formula	case	method	remark	avg. phonon-defect scattering rate (ΔM only, f = 2 THz) [ns⁻¹]	avg. phonon-defect scattering rate (ΔM only, f = 3 THz) [ns⁻¹]	avg. phonon-defect scattering rate (ΔM only, f = 4 THz) [ns⁻¹]	avg. phonon-defect scattering rate (ΔM only, f = 6 THz) [ns⁻¹]	avg. phonon-defect scattering rate (ΔM only, f = 8 THz) [ns⁻¹]	avg. phonon-defect scattering rate (ΔM only, f = 12 THz) [ns⁻¹]
B1 MgO	As substitutional on O (AsO), neutral charge state, 1 unpaired electron, defect concentration 1 × 10²⁰ cm⁻³	r2SCAN + T-matrix and Boltzmann transport	this method missed its lab check; leaves out scattering by the defect's spin or reorientation	0.62	4.3	24	180	33	18